DFT results

According to MACE-MPA-0 (machine-learned potential), the Ag_Cu defect in intermetallic Ca3Cu2Al7 (space group C2/m, No. 12) (1 in 6) has a substitutional energy of 0.20 eV. According to vdW-DF-C09, the Si_Ge defect (site 2 of 3) in Y2AgNi3Ge4 (yttrium silver nickel germanide) (space group C222, No. 21) (1 in 12) (remark: doubtful: it includes the strain energy of another functional's geometry) has a substitutional energy of -0.43 eV.